DFT results

[ωB97M-V/SMD//B3LYP-D4 with no outer waters] aqueous [SbOF3(OH)2]²⁻, octahedral, singlet: Wiberg bond index (WBI) between Sb and F = 0.42, Sb–oxo bond order (Wiberg) = 0.95, antimony–hydroxo Wiberg bond order (WBO) = 0.56